Computed values

[r2SCAN] Hf2Ta2Ni4ZnSn3 (P-42m, #111): total magnetic moment per atom = 0.0 μB per atom
[r2SCAN+rVV10] Rb2PdTe2 (Immm): volume = 35 A^3/atom
[r2SCAN] CsIr3O6 (P63/mcm, #193), spin polarization neglected: mass density = 7.47 g/cm3, crystal binding energy relative to isolated atoms = 4.86 eV per atom, density of states at the Fermi level = 0.85 per eV per atom
[r2SCAN] Rh6Pt3Sn (R-3m, #166): highest magnetic moment on any atom = 0.29 μ_B, net magnetization = 0.05 T, spin polarization ratio at the Fermi energy (absolute value) = 12 %
[HSE06] inverse-Heusler Sc2FeSi: computed E_gap = 0.4 eV
[r2SCAN+rVV10] Re2TcI9 (P21/m): heat of formation = -0.1 eV per atom
[r2SCAN] ScZr2Ge3 (Cmcm, #63): heat of formation = -0.9 eV per atom
[the study of doping limits (r2SCAN, against HSE06's band edges)] Na3Y7Ge2S8 (P1, #1): p-type doping limit above the VBM = 0.84 eV, n-type pinning energy below the CBM = -0.63 eV
[r2SCAN] YbNiGe (Pnma): heat of formation = -0.7 eV per atom
[r2SCANh] In3Ga27Rh2O48 (P1, #1): computed band gap in the presence of spin-orbit coupling = 2.31 eV, mass density = 6.20 g/cm3, E_compound − E_competing phases = 37 meV per atom
[r2SCAN] TiTaPb (P4/nmm, #129): volume = 22 A^3/atom
[r2SCAN+rVV10] Li3NbS4 (I41/amd): K0 = 49 GPa
[r2SCAN+rVV10] beta-krypton difluoride (P42/mnm, #136): splitting between the lowest and next conduction bands at the conduction band minimum = 0.84 eV, minimum energy spacing between the highest and second-highest valence bands near the band edge = 0.74 eV, lowest hole effective mass in any crystal direction = 1.29 m_0, highest hole effective mass in any crystal direction = 3.43 m_0, energy separation between the VBM and the opposite-spin valence band edge = 0.00 eV, energy separation between the highest and second-highest valence bands at the VBM k-point = 1.05 eV
[r2SCAN] hafnium pyroarsenate (P21, #4): K0 = 45 GPa
[r2SCAN] Ni2VPb (I4/mmm, #139): modulus of elasticity in shear = 23 GPa, elastic modulus = 64 GPa
[r2SCAN] ZnAlVO5 (Pnnm): heat of formation = -2.5 eV per atom
[r2SCAN] BiGaTeO6 (P312), (10-10) surface: surface energy per unit area = 0.9 J/m2
[HSE06] Cu2SiO3 (P212121, #19): computed E_gap = 3.4 eV
[r2SCAN] Ti4GaC3 MAX phase: volume = 12 A^3/atom
[a hydrogen-like model (on r2SCAN+rVV10's band mass)] GeMo2Te4Cl2 (P-3m1, #164), Cu_Ge (remark: a hydrogen-like estimate): Cu acceptor binding energy measured from the VBM = 0.09 eV, deepest defect energy level (above the VBM or below the CBM, whichever is closer) = 0.09 eV
[LDA] Ni3In2Sb (P3m1, #156): total magnetic moment per atom = 0.0 μB per atom
[r2SCAN] gallium(III) nitride (Pbca, #61): heat of formation = -0.6 eV per atom [observed: GaN (P63mc): formation enthalpy = -37.7 kcal/mol (standard heat of formation extracted from N2 equilibrium pressure curve, equilibrium N2 pressure)]
[r2SCAN] Ti2ZnBi (I4/mmm, #139): mass density = 7.08 g/cm3, E_compound − E_competing phases = 225 meV per atom, crystal binding energy relative to isolated atoms = 3.32 eV per atom, density of states at the Fermi level = 0.57 per eV per atom
[DD-RSH-CAM] MgBe3S4 (Pmn21): computed DD-RSH-CAM minimum direct gap minus fundamental gap = 0.17 eV
[r2SCAN+rVV10] Mo4SbTe7 (C2/m, #12): heat of formation = -0.2 eV per atom
[PBEsol] HgIn2SnP4 (I-4, #82): computed E_gap = 0.0 eV
[r2SCAN] LiCu3TiS4 (P-43m, #215), (211) slab: surface energy per unit area = 0.7 J/m2
[r2SCAN] Re4C2N (P63/mmc, #194), spin polarization neglected: volume = 11 A^3/atom
[r2SCAN] Li3Ti3Ta5Ir8Si8 (Pmm2, #25), (100) slab: surface energy per unit area = 2.5 J/m2
[r2SCAN+U] Bi4V2W2O17 (P1, #1): mass density = 7.37 g/cm3, E_compound − E_competing phases = 39 meV per atom
[r2SCAN+rVV10] Tl2Ag2HfTe4 (P42/mcm) (remark: with spin-orbit coupling): E_compound − E_competing phases = 51 meV per atom
[r2SCAN+D4] Th2SiTe2 (P-3m1, #164): volume = 35 A^3/atom